DFT results

When the (0001) facet of α-Ti2Be17 is calculated with RPBE, the E_ad of H using RPBE is -0.76 eV, the E_ad of S using RPBE is -3.03 eV and the RPBE adsorption energy difference E_ads(H) − E_ads(S) is 2.27 eV.
When the (211) facet of CaCu4P2 (No. 136) (slab: large) is calculated with RPBE, the E_ad of H using RPBE is -0.403 eV.
We ran RPBE on the (100) surface of Ag2HgGeTe2S2 (C2) (remark: relaxed again to a volume 11% larger than its try's) and found that its E_ad of H using RPBE is 0.63 eV.
When the (20-21) facet of PrNi3Ge2 (No. 191) (slab: large) is calculated with RPBE, the E_ad of H using RPBE is -0.48 eV, the E_ad of S using RPBE is -1.98 eV and the RPBE adsorption energy difference E_ads(H) − E_ads(S) is 1.50 eV.
We ran RPBE on the (114) facet of Mn5Ga2Ge (No. 139) and found that its E_ad of H using RPBE is -0.64 eV, its E_ad of N using RPBE is -0.63 eV and its RPBE adsorption energy difference E_ads(H) − E_ads(N) is -0.014 eV.
When the (11-20) facet of Co4GaGe3 (No. 146) is calculated with RPBE, the E_ad of H using RPBE is -0.28 eV.
When the (100) facet of zircon-type gadolinium vanadate is calculated with RPBE, the E_ad of H using RPBE is 0.50 eV.
When the (110) facet of Heusler Ni2MnSn (slab: large) is calculated with RPBE, the E_ad of H using RPBE is -0.451 eV, the ΔE_ads(CO) at the RPBE level is -1.24 eV and the E_ads(H) − E_ads(CO) (RPBE) is 0.79 eV.
When the (100) facet of Sr3Ni2In3 (No. 12) is calculated with RPBE, the E_ad of H using RPBE is -0.25 eV, the ΔE_ads(OH) at the RPBE level is -1.45 eV and the E_ads(H) − E_ads(OH) (RPBE) is 1.20 eV.
We ran RPBE on the (100) facet of Ni2TiO4 (nickel orthotitanate) (No. 227) and found that its E_ad of H using RPBE is -0.50 eV, its E_ad of O using RPBE is 2.06 eV and its RPBE adsorption energy difference E_ads(H) − E_ads(O) is -2.56 eV.
We ran RPBE on Ag2CdGeS4 (No. 33) and found that its E_ad of H using RPBE is 0.94 eV.
When the (100) facet of lithium tungstate-IV (No. 15) is calculated with RPBE (remark: relaxed again to a volume 9% larger than its try's), the E_ad of H using RPBE is 1.16 eV.
We ran RPBE on the (114) facet of D023 Pd3In and found that its E_ad of H using RPBE is -0.42 eV.
When the (010) facet of CoPd2Te2 (No. 72) is calculated with RPBE, the E_ad of H using RPBE is 0.43 eV, the E_ad of S using RPBE is 1.061 eV and the RPBE adsorption energy difference E_ads(H) − E_ads(S) is -0.63 eV.
We ran RPBE on the (101) surface of La5GaSn2 (I4/mcm) and found that its E_ad of H using RPBE is -0.83 eV, its ΔE_ads(OH) at the RPBE level is -2.15 eV and its E_ads(H) − E_ads(OH) (RPBE) is 1.32 eV.
We ran RPBE on the (110) facet of NaAlTe2 (No. 122) and found that its E_ad of H using RPBE is 0.82 eV.
When the (0001) facet of LiCu2S2 (No. 164) is calculated with RPBE, the E_ad of H using RPBE is 0.05 eV, the E_ad of Cl using RPBE is 0.74 eV and the RPBE adsorption energy difference E_ads(H) − E_ads(Cl) is -0.69 eV.
When the (111) facet of AuCu3-type YIn3 (No. 221) is calculated with RPBE, the E_ad of H using RPBE is 0.16 eV.
We ran RPBE on the (001) surface of Ba3IrO5 (Immm) and found that its E_ad of H using RPBE is -0.31 eV, its E_ad of S using RPBE is 0.22 eV and its RPBE adsorption energy difference E_ads(H) − E_ads(S) is -0.53 eV.
We ran RPBE on the (10-14) facet of SrGaGe (No. 194) (remark: relaxed again to a volume 9% larger than its try's) and found that its E_ad of H using RPBE is -0.13 eV.
We ran RPBE on Zr3BN (No. 63) and found that its E_ad of H using RPBE is -1.177 eV.
When the (10-11) facet of Ca2Pd5Au12 (No. 166) is calculated with RPBE, the E_ad of H using RPBE is -0.15 eV.
When the (10-10) facet of Na5Ru19P12 (No. 189) is calculated with RPBE, the E_ad of H using RPBE is -0.588 eV.
When the (001) facet of Ti3Cu4 (No. 139) is calculated with RPBE, the E_ad of H using RPBE is -0.49 eV.
When the (010) facet of Ca3Cu4 (No. 63) is calculated with RPBE, the E_ad of H using RPBE is -0.31 eV, the E_ad of S using RPBE is -2.45 eV and the RPBE adsorption energy difference E_ads(H) − E_ads(S) is 2.14 eV.
We ran RPBE on PrRh2P2 (No. 129) and found that its E_ad of H using RPBE is -0.39 eV.
When the (100) facet of cubic titanium disulfide (No. 227) is calculated with RPBE, the E_ad of H using RPBE is -0.29 eV.
We ran RPBE on the (101) surface of orthorhombic PtSi (Pnma) and found that its E_ad of H using RPBE is -0.26 eV.
We ran RPBE on the (011) facet of Ni3RhSi4 (No. 6) and found that its E_ad of H using RPBE is -0.536 eV, its ΔE_ads(CO) at the RPBE level is -0.72 eV and its E_ads(H) − E_ads(CO) (RPBE) is 0.18 eV.
When the (010) facet of YMoC2 (No. 62) (slab: large) is calculated with RPBE, the E_ad of H using RPBE is -0.67 eV.
We ran RPBE on the (001) facet of Ca2RhCu2 (No. 71) and found that its E_ad of H using RPBE is -0.199 eV, its ΔE_ads(CO) at the RPBE level is -1.43 eV and its E_ads(H) − E_ads(CO) (RPBE) is 1.23 eV.
We ran RPBE on the (10-14) facet of Eu2ZnSn3 (No. 194) and found that its E_ad of H using RPBE is -0.63 eV.